First-principles data

We ran DFT-PBEsol on Cu4 Ga1 Y5 (space group P4/mmm) (at a pressure of 2 GPa) and found that its density of states within about 0.2 eV of the Fermi level is 0.595 states/eV per atom.
We ran DFT-r2SCAN on Cs1 P3 Zn4 (space group R-3m) and found that its formation energy is -0.38 eV per atom.
When Ag1 Ir5 (space group P4/mmm) is calculated with PET-OMAD-S (machine-learned potential), the formation energy is 0.13 eV per atom.
We ran r²SCAN+D3(BJ) on Cs2GeCl5Br (space group I4mm) (+3% uniaxial strain along [001]) and found that its calculated band gap is 2.42 eV.
When Li2 Mn1 Se4 Si1 (space group I-42m) is calculated with DFT-r2SCAN, the hole mass (harmonic mean over directions) is 1.407 m_e and the largest spin moment on one atom is 4.406 μB.
When Zr2W3TiC6 (space group P4mm) (+2% biaxial strain in the (100) plane) is calculated with DFT-PBEsol, the calculated band gap is 0.00 eV.
We ran DFT-HSE06 on Cl1 H4 K5 (space group R-3m) and found that its calculated smallest direct gap is 4.660 eV and its median energy of the optical transitions is 8.789 eV.
When Pd1 Zn1 Zr2 (space group Fm-3m) is calculated with PET-MAD-S 1.6 (machine-learned potential), the elastic constant C11 is 94.40 GPa, the elastic constant C12 is 126.6 GPa and the elastic constant C44 is 32.89 GPa.